Simulation summary

At the RPBE ΔSCF on r2SCAN+rVV10 geometries level, a Te atom (bonded to 2 C) of gaseous diisopropyltellurium (Te(iPr)2) (isolated molecule) (remark: its lab check passed, but lacked some of these elements) shows a core-level Te 3d5/2 binding-energy shift (relative to Te bonded to 2 C in gaseous TeEt2) of -0.32 eV.